{"formula": "intermetallic Ti2PtAl", "sg": "P3m1", "case": "using the Ti2CuAl cell parameters", "xc": "PBE", "remark": "doubtful", "mean Fermi velocity [10⁵ m/s]": 2.643}
{"formula": "ZrHfCN", "sg": "P3m1", "xc": "SevenNet-l3i5 (machine-learned potential)", "bulk modulus [GPa]": 237}
{"formula": "Al2InSbAs2", "sg": "I-4m2", "xc": "PET-OMAD-S (machine-learned potential)", "volume [Å³/atom]": 26.6}
{"formula": "intermetallic PtRhCu2", "sg": "I-4m2", "xc": "PBEsol", "density [g/cm³]": 13.61, "mean distance to the nearest neighbour [Å]": 2.637, "lattice constant a [Å]": 3.732, "lattice constant c [Å]": 7.451, "mean distance from the Rh site to its 12 nearest neighbours [Å]": 2.637}